DFT results

Calculations on gaseous IrHF2 (name: difluorohydridoiridium) with r2SCAN-D4//ωB97X-D3(BJ) (remark: the singlet is spin-contaminated, so the true gap is probably about twice this) yield an E_el(S = 0) − E_el(S = 1) of 0.29 eV. Calculations on atomic Cl adsorbed on Si-terminated tetragonal MoSi2(112) precovered with 4.8 Cl per nm² (1.24 nm² cell) with RPBE//rev-vdW-DF2 (remark: the same calculation in rev-vdW-DF2 missed its lab check on clean surfaces; the surface itself rearranges; the layer rearranges into a higher form than its reference, and a lower one may exist) yield a binding energy to the surface (negative if bound) of -2.45 eV and a weakening of adsorption relative to the clean surface (positive if weaker) of 1.00 eV. Calculations on SiHF3 on Rh(211) with optB88-vdW//rev-vdW-DF2 (remark: the same calculation in rev-vdW-DF2 missed its lab check; some starts fell apart, so it may be short-lived) yield a binding energy to the surface (negative if bound) of -0.31 eV and a formation energy relative to HF(g), SiH4(g) and H2(g) of -4.37 eV. With scalar-relativistic ωB97M-V, we obtain for an isolated Na⁰–La⁰ atom pair (lowest electronic state found, head-on collision, by centre-of-mass energy) (remark: not checked against measurements) an internuclear separation at closest approach for E = 1 eV of 2.338 angstrom, an internuclear separation at closest approach for E = 3 eV of 2.045 angstrom, an internuclear separation at closest approach for E = 10 eV of 1.702 angstrom, an internuclear separation at closest approach for E = 30 eV of 1.372 angstrom, an internuclear separation at closest approach for E = 100 eV of 1.011 angstrom and an internuclear separation at closest approach for E = 300 eV of 0.762 angstrom. Calculations on gaseous InH3(CO) with PBE0-D3(BJ) yield an In-H bond length (central atom to ligand) of 1.728 angstrom, an In-C bond length (central atom to ligand) of 2.569 angstrom, a central In atomic charge from intrinsic atomic orbitals of 0.37 e and a central-atom In charge from Bader charge analysis of 1.10 e. Calculations on gaseous Se(NH2)(NEtMe) (name: amido(ethylmethylamido)selenium) with binary-encounter-Bethe (BEB) theory on Hartree-Fock orbitals with an ωB97M-V threshold (remark: not checked against measurements) yield a total electron ionization cross section at 10 eV of 0.405 Å², a total electron ionization cross section at 12 eV of 1.25 Å², a total electron ionization cross section at 15 eV of 2.86 Å², a total electron ionization cross section at 20 eV of 6.41 Å², a total electron ionization cross section at 30 eV of 11.7 Å² and a total electron ionization cross section at 50 eV of 16.0 Å². Calculations on surface-bound SiCl on silicon-terminated CoSi2(111) with rev-vdW-DF2 yield a nearest-neighbour distance from adsorbate Si to surface Si of 2.47 angstrom, a d_min(Si–Co), adsorbate Si to surface Co of 2.50 angstrom and a Si–Cl bond length in the adsorbate of 2.08 angstrom. Calculations on a C atom (in C3H7O; bonded to 3 H and C; one of 2 alike) of reacted acetone (turned into C3H7O (with H from the slab, on Si)) on OH/H-terminated Si(100)-(2×1) (one of each per dimer, all OH on the same side of the dimer row) (coverage 0.85 per nm²) with HSE06 ΔSCF on r2SCAN+rVV10 geometries (remark: not checked against measurements; other products may be lower) yield a core-level C 1s binding-energy shift (relative to C bonded to 3 H and C in gaseous acetone) of -2.07 eV. With r2SCAN+rVV10//rev-vdW-DF2, we obtain for CH2CO* + O* -> CHCO* + OH* on Mo (110) (remark: not checked against measurements) a reaction energy at infinite separation of the adsorbed species of 0.52 eV. With HSE06 on r2SCAN geometries, we obtain for a Ga atom (bonded to 4 O; 3.50 Å from the defect) at an O vacancy holding one H (charge +1; as H on metal; the missing O was bonded to 1 In, 1 Ga and 2 Zn; nearest metals Ga at 1.9 Å, Zn at 2.0 Å, In at 2.3 Å, Zn at 2.6 Å and Ga at 3.5 Å) in amorphous InGaZnO4 of low density (5.53 g/cm³) (remark: such values missed their lab check; a learned potential made the glass) a ⁷¹Ga C_Q of 13.0 MHz. With CCSD(T)//ωB97X-D3(BJ), we obtain for the gas-phase dissociative electron attachment e⁻ + B(OEt)2 → B(OEt)⁻ (as loosely held pieces) + OEt (remark: not checked against measurements; a structure keeps a stray imaginary mode) a thermochemical onset at 0 K of 2.71 eV. Calculations on the polar Pca2₁ phase of HfO2 with 3.12 cat.% Lu and 3.12 cat.% Nb (stress-free, one quasi-random Hf30LuNbO64 cell) with r2SCAN+rVV10 yield a ⟨Z*⟩ of Lu of 3.92 e, a ⟨Z*⟩ of Hf of 5.22 e, a ⟨Z*⟩ of Nb of 6.16 e and a ⟨Z*⟩ of O of -2.60 e. With ωB97M-V//ωB97X-D3(BJ), we obtain for the gas-phase reaction Al(CH3CH(CH3)O)(CH3)2 + SiH3OSiOSiH3 → Al(Si(CH3)(OSiH3)2)(CH3CH(CH3)O)(CH3) (second reactant: a molecular model of a twofold Si, which is a silylene; surface modeled: silica) (remark: not checked against measurements) an activation enthalpy at 298 K relative to the separated reactants on the singlet surface of -23.3 kJ/mol. Calculations on an isolated Y⁰–Sn⁰ atom pair (lowest electronic state found, relative to the separate atoms) with scalar-relativistic PBE0 (remark: not checked against measurements) yield a V(r = 0.3 Å) of 11401.4 eV, a V(r = 0.35 Å) of 7831.1 eV, a V(r = 0.4 Å) of 5414.1 eV, a V(r = 0.45 Å) of 3842.2 eV, a V(r = 0.5 Å) of 2824.1 eV and a V(r = 0.6 Å) of 1633.5 eV. Calculations on the first transition state in the aqueous cleavage of the Si-O bond of Si(OH)3-OSi(OH)3 (a cluster model of SiO2) by acid hydrolysis with H3O⁺ (1 further explicit water, etchant at 1 mol/L, associative path; at this point: Si-O forms and H transfer) with B3LYP-D4/C-PCM yield a Si–O distance to the leaving group of 1.790 angstrom, an unsigned wavenumber of the imaginary mode of 428 cm^-1, a Si-O distance (forming bond) of 2.033 angstrom and an angle between the forming bond and the leaving-group bond of 179 °. With ωB97M-V//ωB97X-D3(BJ), we obtain for the gas-phase ion-pair formation e⁻ + CH2NHMe → MeN=CH2⁺ + H⁻ + e⁻ (parent molecule: methylaminomethyl radical) (remark: not checked against measurements) a thermochemical onset at 0 K of 9.73 eV. With ωB97M-V//ωB97X-D3(BJ), we obtain for the gas-phase dissociation SiHFBr2⁻ → SiHFBr + Br⁻ (remark: not checked against measurements) a fragmentation energy at 0 K of 1.47 eV. Calculations on interstitial O in wurtzite AlN (P63mc) (charge -2, atom: O with 3 Al at 1.79 Å, part of the defect) with HSE06 ΔSCF on r2SCAN geometries (remark: such values missed their lab check) yield an O 1s XPS chemical shift vs. O on the N site (q = +1) of -5.53 eV. Calculations on the surface dissociation step CH3CN* + * → CH2CN* + H* on Al/Co-terminated CoAl(110) with rev-vdW-DF2 yield a breaking C-H bond distance at the TS of 1.57 angstrom, a rigid-slab imaginary frequency at the first-order saddle point, given as a positive number of 929 cm^-1, a net Bader charge on the adsorbate in the activated complex of -1.41 e and a zero-point energy correction to the forward activation energy of -0.17 eV. With DD-PBE0, we obtain for fluorine substituting for oxygen in amorphous indium gallium zinc oxide (In:Ga:Zn = 1:2:1) (at an O site originally bonded to Ga at 1.84 Å, Ga at 1.93 Å, In at 2.10 Å, Zn at 2.30 Å) (remark: a learned potential made the glass; not checked against measurements; one site in one model) a reaction energy ΔE for V_O (charge 0) + ½F2 → filled site (charge +1) with E_F at the conduction band minimum (negative if favourable) of -3.23 eV and a reaction energy ΔE for V_O (charge +2) + ½F2 → filled site (charge +1) with E_F at the conduction band minimum (negative if favourable) of -4.85 eV. Calculations on monoclinic (P21/c) HfO2 with Ti on 6.25% of the cation sites (stress-free, one quasi-random Hf30Ti2O64 cell) with HSE06 on r2SCAN+rVV10 geometries (remark: not checked against measurements) yield a shift of the highest occupied level from its position in the polar Pca2_1 phase, using anion alignment of 0.05 eV and a conduction band minimum relative to that of the polar Pca21 phase (aligned at the anions) of -0.01 eV. With HSE06-D3(BJ)//r2SCAN+rVV10, we obtain for HfCl4 adsorbed on a full inhibitor layer of butyltrihydroxysilane (bound by Si(nBu)(OH)3 + H* → SiC4H11O2* + H2O; 2.8 per nm²), less one molecule per cell, on amorphous SiO2 with 4.1 OH per nm² (1.45 nm² cell) (remark: not checked against measurements; one patch of a glass that a learned potential made; the slab has a lower form) a molecular adsorption energy, E(surface + molecule) − E(surface) − E(molecule) of -1.75 eV. With PBE0-D3(BJ)//ωB97X-D3(BJ), we obtain for the dissociation of GaCl(OH2) into Ga(OH2) and Cl in the gas phase (remark: not checked against measurements) a bond dissociation energy (BDE) at 0 K of 4.82 eV. Calculations on the point defect Sn_{i} in ferroelectric orthorhombic hafnium(IV) oxide (in the lowest form on its migration path) with hybrid DFT (HSE06) (remark: depends on the cell's size; not checked against measurements) yield a relaxation volume (charge state +4, electron reservoir at the VBM) of 31.4 Å3 and a charge-state +4 relaxation volume, Fermi level pinned to the conduction band edge of 37.0 Å3.